Computed values

| formula | space group | method | result |
|---|---|---|---|
| Nb5Mo4Co | P4/mmm, No. 123 | r²SCAN | optical reflectivity at a wavelength of 589 nm 61.25 %; index of refraction at 589 nm 3.024; imaginary part of the refractive index at 589 nm 3.876; index of refraction at 193 nm 0.907; imaginary part of the refractive index at 193 nm 3.095 |
| ZrW2TaC4 | C2/m | r²SCAN | volume per atom 11 Å3/atom |